Calculated properties

low-density non-crystalline InGaZnO$_4$ (mass density 4.75 g/cm³), O atom (bonded to 2 Ga and 2 Zn; to 1 In, 2 Ga and 1 Zn without the defect; 3.28 Å from the defect) at interstitial H (charge -1; as H on metal; nearest metals In at 1.8 Å, Ga at 2.7 Å, Zn at 2.8 Å, Ga at 3.1 Å and In at 3.3 Å) / LAK on r²SCAN geometries (remark: such values missed their lab check; a learned potential made the glass; usually not the lowest form at this charge; the sign means little, as η is near 1) / nuclear quadrupole coupling constant C_Q of ¹⁷O 3.02 MHz